| Compound | Symmetry | Functional | net spin moment [μB/atom] |
|---|---|---|---|
| intermetallic BaTi2Bi2 | #139 | DFT-PBEsol | 0.0 |
| silver scandium iridium oxide AgScIr2O6 | #2 | DFT-r2SCAN | 0.0 |
| Pd10In7 | Cm | DFT-r2SCAN | 0.0 |
| La2Mn4GeSiC2 | #38 | DFT-r2SCAN | 0.0 |